First-principles data

WMoC in P21212 by PBEsol (remark: without LO-TO splitting) -> highest Γ-point phonon frequency 747 cm-1
cerium lanthanum aluminum silicide (CeLaAl2Si2) in Imm2 by PET-OMat-S (machine-learned potential) (remark: without LO-TO splitting) -> highest Γ-point phonon frequency 425 cm-1